Simulation summary

## Na2W2O7 (Cmc21)
r2SCAN, of the electrons alone, at long wavelengths results
birefringence: 0.270
refractive index: 2.076